| formula | method | remark | result |
|---|---|---|---|
| GaAs/In0.0625Al0.25Ga0.6875As on GaAs(001) | HSE06 with spin–orbit coupling | - | barrier height for electrons going from GaAs to In₀.₀₆₂₅Al₀.₂₅Ga₀.₆₈₇₅As 0.134 eV; barrier height for holes going from GaAs to In₀.₀₆₂₅Al₀.₂₅Ga₀.₆₈₇₅As 0.109 eV; theoretical band gap of GaAs 1.30 eV; theoretical band gap of In₀.₀₆₂₅Al₀.₂₅Ga₀.₆₈₇₅As 1.55 eV |
| KTaO3/BaTiO3 on Ba0.5Pb0.5Sn0.25Ti0.75O3(001) | a dielectric-dependent hybrid with spin–orbit coupling | this method failed a lab check: barrier for electrons | barrier height for electrons going from KTaO₃ to BaTiO₃ -0.194 eV |
| In₀.₉₃₇₅Al₀.₀₆₂₅As₀.₈₇₅Sb₀.₁₂₅/In₀.₃₁₂₅Al₀.₃₇₅Ga₀.₃₁₂₅As₀.₃₁₂₅Sb₀.₆₈₇₅ heterostructure, strained to GaSb (001) | HSE06 with spin–orbit coupling | - | barrier height for electrons going from In₀.₉₃₇₅Al₀.₀₆₂₅As₀.₈₇₅Sb₀.₁₂₅ to In₀.₃₁₂₅Al₀.₃₇₅Ga₀.₃₁₂₅As₀.₃₁₂₅Sb₀.₆₈₇₅ 0.798 eV; barrier height for holes going from In₀.₉₃₇₅Al₀.₀₆₂₅As₀.₈₇₅Sb₀.₁₂₅ to In₀.₃₁₂₅Al₀.₃₇₅Ga₀.₃₁₂₅As₀.₃₁₂₅Sb₀.₆₈₇₅ -0.203 eV; theoretical band gap of In₀.₉₃₇₅Al₀.₀₆₂₅As₀.₈₇₅Sb₀.₁₂₅ 0.250 eV; theoretical band gap of In₀.₃₁₂₅Al₀.₃₇₅Ga₀.₃₁₂₅As₀.₃₁₂₅Sb₀.₆₈₇₅ 0.845 eV |
| InGaAs (In fraction 0.6875)/AlAsSb (Sb fraction 0.75) heterostructure, strained to InAs (001) | HSE06 with spin–orbit coupling | - | barrier height for electrons going from In₀.₆₈₇₅Ga₀.₃₁₂₅As to AlAs₀.₂₅Sb₀.₇₅ 1.20 eV; barrier height for holes going from In₀.₆₈₇₅Ga₀.₃₁₂₅As to AlAs₀.₂₅Sb₀.₇₅ 0.00628 eV; theoretical band gap of In₀.₆₈₇₅Ga₀.₃₁₂₅As 0.205 eV; theoretical band gap of AlAs₀.₂₅Sb₀.₇₅ 1.41 eV |